First-principles data

WMo [C2/m, #12] | r2SCAN+SOC | near-Fermi-level density of states (DOS, window half-width ≈ 0.2 eV) 0.458 states/eV per atom
CdHgZnSe3 [Cm, #8] | LDA (remark: doubtful: it includes the strain energy of another functional's geometry) | enthalpy of formation -0.44 eV per atom
GeSi2C2Sn [P3m1, #156] | r2SCAN | cell volume per atom 15.6 Å³ per atom
Mo3AsP2 [P-6m2, #187] | r2SCAN | out-of-plane (c-axis) ρλ product 9.521 10⁻¹⁶ Ω m²
Mg2ZrCu [I4/mmm, #139] | r2SCAN | enthalpy of formation -0.08 eV per atom
YFeB2O6 [R-3, #148] | PET-OMat-S (machine-learned potential) (remark: not the ground state) | cell volume per atom 10.6 Å³ per atom
Ti2W3C2N3 [P-6m2] | MACE-MPA-0 (machine-learned potential) | enthalpy of formation -0.46 eV per atom
MgCdInBi [Pmmm], -2.4% uniaxial strain along [001], other dimensions held | MACE-MPA-0 (machine-learned potential) (remark: doubtful: it relaxed to a cell whose proportions differ from the given one's by over 8%; without LO-TO splitting) | highest optical phonon frequency at Γ 159 cm^-1
V3Mo5 [P4/mmm, #123] | HSE06 (remark: without LO-TO splitting) | highest optical phonon frequency at Γ 324 cm^-1
diiron silicide (Fe2Si) [P-3m1, #164], under +1.5% shear between [0001] and [11-20] | r2SCAN (remark: doubtful) | total magnetic moment per atom 0.67 Bohr magnetons per atom
WMoNiAl [F-43m] | LDA | near-Fermi-level density of states (DOS, window half-width ≈ 0.2 eV) 0.830 states/eV per atom | average band velocity magnitude at EF 3.118 10⁵ m/s
MgRuGa [Pmmm] | MACE-MPA-0 (machine-learned potential) | shear modulus (VRH average) 46.30 GPa | polycrystalline Young's modulus (Hill) 120.0 GPa | Voigt-Reuss-Hill Poisson ratio ν_VRH 0.296 | polycrystalline P-wave velocity 5.260 km s⁻¹ | aggregate shear-wave velocity VS 2.830 km s⁻¹ | θD^el 354.5 K